C2CdNiO6 (R-3, No. 148), ε_biax = +2% in the (0001) plane, all other strains zero | TASK | largest local spin magnetic moment μ_spin 1.756 μ_B
LaMnO6Sb (P312, No. 149), -1% equibiaxial strain in (10-10) | DFT (LDA) | largest local spin magnetic moment μ_spin 2.859 μ_B
Hg2MnZnS2Se2 (P1), +3% biaxial strain in the (001) plane | DFT (LDA) | largest local spin magnetic moment μ_spin 4.603 μ_B
CrMo intermetallic (Fd-3m, No. 227), constrained to the VMo lattice | DFT-PBEsol | largest local spin magnetic moment μ_spin 0.000 μ_B